Within RPBE//rev-vdW-DF2, cyclo[C(CHCH₃)CHCHCHCHCH](ads) on Ru(0001) (remark: the same calculation in rev-vdW-DF2 missed its lab check) is found to have a ΔE_f [CH₄(g)/H₂(g) reference] of 8.13 eV.